Simulation summary

At the r2SCAN meta-GGA level, GaAlS3 in C2/m (remark: doubtful: it includes the strain energy of another functional's geometry) shows a formation energy of -1.00 eV/atom.